First-principles data

MACE-MPA-0 (machine-learned potential) predicts that Nb2VCN2 (I4/mmm) has an enthalpy of formation of -0.85 eV/atom.
r2SCAN predicts that GaIn3Y4Se2 (Pm) has an enthalpy of formation of -1.14 eV/atom.